First-principles data

1. perovskite SrTiO3:Sc,Ta (1 Sc_Ti + 1 Ta_Ti per 8 f.u.), minimum-energy configuration among those sampled, fully optimized, P1 symmetry, a ≤ b ≤ c in pseudocubic notation, monodomain, clamped-cell response at 0 K: PBEsol (remark: the same calculation in r2SCAN+rVV10 missed its lab check; a very soft mode makes the permittivity uncertain along one axis; functionals give different space groups; the cell is polar, so this may be a frozen ferroelectric's response; omits the quantum motion that keeps real SrTiO3 non-polar) lowest principal static permittivity 66.0, middle principal static permittivity 159, highest principal static permittivity 256
2. amorphous SiBCN with 8 at.% H (Si28B24N54C8H10 model), one Kr atom, at one cell's bottleneck, in a ring of 5 Si, 2 B, 2 C and 5 N atoms, centred 1.85 Å from the nearest atom of the undisturbed glass, closest contact Kr to B 2.52 Å: rev-vdW-DF2 on r2SCAN+rVV10 geometries (remark: not checked against measurements; the glass is a bond-switching model) barrier to permeation (highest point of the easiest path through the glass, relative to the free gas) 2.03 eV, barrier to diffusion (highest point of the easiest path through the glass, relative to the lowest site) 2.44 eV
3. SiHCl3(ads) → SiCl3(ads) + H(ads) on the Ru(0001) surface: rev-vdW-DF2 (remark: it probably has a faster way to split; the saddle is mainly another motion than the bond's breaking) Si-H distance in the transition state (breaking bond) 1.48 Å, magnitude of the transition state's imaginary frequency (rigid slab) 25 cm-1, net Bader charge on the adsorbate in the transition state -0.01 e, zero-point correction to the forward barrier 0.00 eV
4. cleavage of the CrBr–O bond in gas-phase CrOBr: B2GP-PLYP-D3(BJ)//ωB97X-D3(BJ) (remark: not checked against measurements; spin-contaminated) bond dissociation energy at 0 K 4.45 eV
5. gaseous TiF4, name: titanium tetrafluoride: CCSD(T)//ωB97X-D3(BJ) vertical ionization energy 15.54 eV
6. aluminium nitride (P63mc), perfect 1/3⟨11-20⟩ basal screw dislocation, Burgers vector 1/3⟨11-20⟩, line along ⟨11-20⟩, core structure: glide set, reconstructed with a double period, dipole array with cores 15 Å apart: HSE06 on r2SCAN geometries (remark: not checked against measurements) line energy (core and elastic parts) 1.986 eV/Å
7. HF2⁻-mediated Si–Si scission of SiH(GeH3)2-SiH3 (a cluster representing SiGe) in aqueous medium, associative pathway, 3 additional explicit waters, etchant concentration 1 mol/L: ωB97M-V/C-PCM//B3LYP-D4 (remark: this method missed its lab check) Gibbs energy barrier at 25 °C (largest rise from the reactants or any minimum reached first) 115.5 kJ/mol, log10 of the Eyring rate per bond in s⁻¹ (25 °C, 1 mol/L of etchant) -7.4
8. hydroxylated monoclinic HfO2(-111) with 2.3×10¹⁴ cm⁻² terminal and 2.3×10¹⁴ cm⁻² bridging OH groups, reaction O-H* + SiMe3(NC4H8) → O-SiMe3* + pyrrolidine (first ligand exchange), 1.31 nm² surface cell: r2SCAN+rVV10 (remark: this method missed its lab check on barriers; a lower path may exist; the barrier may be largely the molecule's release from another site) activation barrier (from the adsorbed state) 1.13 eV, transition-state energy (relative to the separated reactants) -0.25 eV, reverse barrier (from the adsorbed products) 1.36 eV, overall barrier (largest rise from any state to a later one, desorption included) 1.13 eV
9. free-standing Hf0.5Zr0.5O2 slab (parent phase: tetragonal P42/nmc, orientation: (110), cation layers: 6), indices based on a 3.6 × 3.6 × 5.2 Å unit cell, alternating Hf/Zr layers, 1 NH substituted for O per 26 Å² on each side: r2SCAN on r2SCAN+rVV10 geometries (remark: not checked against measurements) energy of the crystal that it was cut from relative to the bulk monoclinic (P21/c) phase 114.1 meV per cation
10. amorphous Si3N4 surface with 4.3 NH2 nm⁻² and 4.3 NH nm⁻², reaction [C6H5S]* + MoO2Cl2 → Cl* + [C6H5S]MoO2Cl at a full inhibitor layer of benzenethiol (bound by PhSH + NH2* → C6H5S* + NH3; 3.4 per nm²), less one molecule per cell,, 1.16 nm² supercell: r2SCAN+rVV10 (remark: one patch of a glass that a learned potential made; the slab has a lower form) Bader charge of the reacting Si atom at the transition state 2.92 e, Bader charge of the reacting S atom at the transition state -0.36 e, Bader charge of the reacting Mo atom at the transition state 2.44 e, Bader charge of the reacting Cl atom at the transition state -0.68 e
11. Mo(CH2CHCH2)* + O* -> Mo(CH2CCH2)* + OH* on Mo (111): harmonic transition-state theory on r2SCAN+rVV10//rev-vdW-DF2 (remark: the same calculation in rev-vdW-DF2 missed its lab check on barriers) log10 of the forward rate constant in s⁻¹ (200 °C, per site at unit coverages) -0.2, log10 of the forward rate constant in s⁻¹ (300 °C, per site at unit coverages) 2.0, log10 of the forward rate constant in s⁻¹ (400 °C, per site at unit coverages) 3.6, log10 of the backward rate constant in s⁻¹ (300 °C, per site at unit coverages) 6.4
12. pristine RuAl (110) facet, surface Ru atom (bonded to 6 Al and 4 Ru, and to C and Mg of the adsorbate; 0.2 Å above the adsorbate-free surface's top heavy atom; one of 2 alike) beside intact adsorbed MgCp2, surface concentration Γ = 1.00 nm⁻²: PBEsol ΔSCF on r2SCAN+rVV10 geometries (remark: its lab check passed, but had no case like this; partly dissociated, with a bond stretched by over 18%; its calibration, in a metal, may not carry over; at best metastable, as a reacted form is lower) core-level Ru 3d5/2 binding energy (from the Fermi level, calibrated to one measured line) 278.82 eV